Simulation summary

Ba1 Br1 N1 Sr1 (space group R3m, No. 160) / HSE06@PBE / calculated VBM–CBM gap 2.58 eV
B4 Hf1 Mo1 (space group Pmmm, No. 47) / MACE-MPA-0 (machine-learned potential) / lowest zone-center optical phonon frequency (negative if imaginary) 124.5 1/cm
Al1 Ba2 O6 Ta1 (space group Fm-3m, No. 225) / DFT (r2SCAN) / CBM effective mass 0.93 m_0
Mg10TlAs (space group Amm2) / SevenNet-l3i5 (machine-learned potential) (remark: doubtful: it relaxed to a cell whose proportions differ from the given one's by over 8%) / cell volume per atom 22.6 Å^3/atom
ordered AlTe0.5Se0.5 (space group R3m, No. 160) / B3LYP / calculated VBM–CBM gap 2.05 eV
Mg3Cd2Zn3Se8 (space group Cmm2) / DFT (PBEsol) / CBM effective mass 0.12 m_0
2H-SiC, -1.5% isotropic strain within the (0001) plane / rSCAN / elastic strain energy 9.613 meV atom⁻¹ / average in-plane normal stress (+ tensile, − compressive) -10.13 GPa
Fe1 Ru1 V2 (space group P4/mmm, No. 123), +1.6% isotropic strain within the (100) plane / CHGNet 0.3.0 (machine-learned potential) / cell volume per atom 12.9 Å^3/atom
Si5 Sn1 (space group P-3m1, No. 164) / DFT (LDA) / D(E) averaged from about 0.4 eV below to about 0.4 eV above E_F 0.083 states/eV per atom
Pt1 S2 Se2 Zr1, nanosheet, in-plane strain: +0.8%, biaxial / DFT (PBEsol) (remark: doubtful) / IP 5.90 eV
Fe5 Ni4 Pt1 (space group P4/mmm, No. 123) / DFT (LDA) / D(E) averaged from about 0.2 eV below to about 0.2 eV above E_F 0.757 states/eV per atom / spin polarisation near the Fermi level -33.56 % / largest local spin magnetic moment μ_spin 2.508 Bohr magnetons
Au3 Rb1 Se2 (space group P-3m1, No. 164) / vdW-DF-cx (remark: doubtful: it relaxed to a cell whose proportions differ from the given one's by over 8%) / shear modulus (VRH average) 12.96 GPa / Hill Young's modulus E_H 33.34 GPa / C11 45.14 GPa / C12 21.38 GPa / C13 19.11 GPa